With transition-state theory on r2SCAN+rVV10, we obtain for the reaction [C5H6O2]H* + Hf(OtBu)4 → [C5H6O2]Hf(OtBu)3* + tBuOH (Hf(OtBu)4 = tetrakis(tert-butoxo)hafnium) at a full inhibitor layer of acetylacetone (enol) (bound by Hacac → C5H7O2* + ½ H2; 2.5 per nm²) on clean ruthenium (0001) surface (1.57 nm² cell, gas at 10 Pa) (remark: not checked against measurements; with estimated vibrations) an Arrhenius parameter E_a for the rate constant from the adsorbed state at 250 °C of 0.88 eV, a log10 of the attempt frequency for reaction from the adsorbed state in s⁻¹ at 250 °C of 11.8, a decadic logarithm of the rate coefficient in s⁻¹ for reaction out of the adsorbed state at 250 °C of 3.3, a log10 k_r (reverse reaction, k_r in s⁻¹) at 250 °C of 7.8, an Arrhenius activation energy for desorption of the gaseous product at 250 °C of 1.08 eV and a log10(ν_des / s⁻¹) of the gaseous product at 250 °C of 14.4.
With r2SCAN, we obtain for an O atom (bonded to 3 Ga and 1 Zn; 3.13 Å from the defect) at an O vacancy (charge +2; the missing O was bonded to 2 In and 1 Zn; nearest metals In at 2.2 Å, In at 2.5 Å, Zn at 2.7 Å, Ga at 3.4 Å and Ga at 3.5 Å) in amorphous In-Ga-Zn oxide (In:Ga:Zn = 1:3:2) (remark: such values missed their lab check; a learned potential made the glass; includes a lasting rearrangement of the glass) a ¹⁷O quadrupolar coupling constant C_Q of -3.33 MHz and an electric field gradient asymmetry parameter of 0.38.
With B3LYP-D4/C-PCM, we obtain for the first intermediate of Si-N bond cleavage by HF2⁻ in the silicon nitride cluster model Si(OH)3-NHSiF3 in aqueous solution (3 further explicit waters, etchant at 1 mol/L, associative path; at this point: adduct) a silicon–nitrogen separation along the bond to the leaving group of 1.751 Å, a silicon–fluorine distance in the new bond of 1.747 Å and a ∠(new ligand–central atom–leaving group) of 88 deg.
With rev-vdW-DF2//r2SCAN+rVV10, we obtain for the reaction O(surface) + 2 HBr(g) → 2 Br(surface) + H2O(g) on initially bare MgO(100), after replacing 0.7 O per nm² by 2 Br each (1.41 nm² cell) (remark: not checked against measurements) a mean energy of reaction for building up this coverage from zero of -0.71 eV.
Calculations on SiMe3F adsorbed on bare anatase TiO2(101) (coverage 0.86 per nm², intact) with r2SCAN+rVV10 (remark: not checked against measurements; at best metastable, as a reacted form is lower in r2SCAN+rVV10) yield an E_ad (negative values indicate attraction to the surface) of -0.92 eV.
Calculations on an O atom (bonded to 1 In, 1 Ga and 2 Zn; 3.35 Å from the defect) at an O vacancy holding one H (charge +1; as H on metal; the missing O was bonded to 2 In and 2 Zn; nearest metals In at 1.9 Å, Zn at 2.5 Å, In at 2.6 Å, Zn at 3.0 Å and Zn at 3.4 Å) in amorphous In-Ga-Zn-O (In:Ga:Zn = 1:1:2) with r2SCAN (remark: not checked against measurements; a learned potential made the glass; without the cell's charged background, about 0.2 eV higher per unit of positive charge; with the core hole its sign may differ) yield an initial-state O 1s binding energy relative to the average for oxygen in the defect-free film of -0.03 eV and an initial-state O 1s core-level binding energy shift relative to the same atom in the defect-free structure of -0.20 eV.
Calculations on ZnO (P63mc) at a doping level of 1.2×10²¹ cm⁻³ (2.78% substitution of Zn by B) (periodic array of neutral dopants, at the undoped r2SCAN lattice, no spin-orbit coupling) with r2SCAN (remark: not checked against measurements) yield a ΔE_V on doping (host-core aligned) of -0.043 eV, an unfolded spectral weight of the valence band maximum of 85 %, a B-projected weight of the valence-band edge of 0.0 %, a dopant-induced CB edge shift (host-core reference) of -0.092 eV, a spectral weight retained by the conduction band edge of 97 % and a B-projected weight of the conduction-band edge of 0.8 %.
With r2SCAN, we obtain for an O atom (bonded to 4 In; 3.74 Å from the defect) at interstitial H (charge +1; as a hydroxyl; nearest metals In at 2.9 Å, In at 2.9 Å, In at 2.9 Å, In at 3.1 Å and In at 3.1 Å) in a-In2O3 (remark: such values missed their lab check; a learned potential made the glass) a ¹⁷O quadrupolar coupling constant C_Q of 2.57 MHz and an electric field gradient asymmetry parameter of 0.86.
Calculations on interstitial Fe (Fe(i)) in 4H-CSi (4H polytype, neutral, 2 unpaired electrons, 1e20 defects/cm³, averaged over directions) with r2SCAN + T-matrix and Boltzmann transport (remark: this method missed its lab check; leaves out scattering by the defect's spin or reorientation; rough, as an atom is too loosely held to be harmonic) yield a κ_lat at room temperature with boundary scattering (L = 20 nm) of 22.0 W/(m·K), a κ_lat at room temperature with boundary scattering (L = 100 nm) of 41.2 W/(m·K) and a κ_lat at room temperature with boundary scattering (L = 1000 nm) of 66.8 W/(m·K).
Calculations on the gas-phase reaction InMe2(NMe2) → InHMe2 + MeN=CH2 with r2SCAN-D4//PBE0-D3(BJ) (remark: not checked against measurements) yield a ΔH‡ (298 K), one step of 126.7 kJ mol⁻¹.
With r2SCAN ΔSCF on r2SCAN+rVV10 geometries, we obtain for a Hf atom (bonded to 3 N and 5 C, and to Si of the surface) of intact adsorbed HfCp(NMe2)3 on clean (100) surface of silicon with p(2×2) ordering of buckled dimers (coverage 0.85 per nm²) (remark: its lab check passed, but had no case like this; partly dissociated, with a bond stretched by over 18%; its calibration, in a metal, may not carry over; less sure, as electrons probably drifted into a level that the hole pulls down; less sure for a transition metal in a compound) a Hf 4f7/2 binding energy (referenced to the vacuum level of the adsorbate-free surface, calibrated to one measured line) of 21.60 eV.
Calculations on a vacant Si site (VSi) in β-N4Si3 in P63/m (charge 0, spin 1, about Cs symmetry, nucleus: Si with 4 N at 1.71 to 1.74 Å, 1.71 Å from the atom with the most spin, mean of 2 alike) with PBEsol on HSE06 geometries (remark: the isotropic part lacks core polarization) yield a ²⁹Si Fermi contact term of 10.5 MHz and a ²⁹Si anisotropic hyperfine parameter b (with A∥ = a + 2b) of -0.33 MHz.
Calculations on cleavage of the SnCl3–OAc bond in gas-phase SnCl3(OAc) with B2GP-PLYP-D3(BJ)//ωB97X-D3(BJ) (remark: not checked against measurements) yield a D_0 of 3.59 eV.
With rev-vdW-DF2, we obtain for CH2NH(a) → CH2(a) + NH(a), RhAl(110), Al/Rh termination (remark: not checked against measurements) a reaction energy E_rxn, non-interacting separate adsorbates of 0.01 eV.
With r2SCAN-D4//PBE0-D3(BJ), we obtain for the gas-phase reaction MoO2HI → MoO2 + HI (remark: not checked against measurements) a 298 K reaction enthalpy of 317.4 kJ mol⁻¹.
Calculations on a single gas-phase pair of neutral Cr and Ni atoms (lowest electronic state found, head-on collision, by centre-of-mass energy) with scalar-relativistic CCSD(T) (remark: not checked against measurements; less sure, as one determinant describes the pair poorly) yield a r_min at 1 eV of 1.677 Å, a r_min at 3 eV of 1.549 Å and a r_min at 10 eV of 1.354 Å.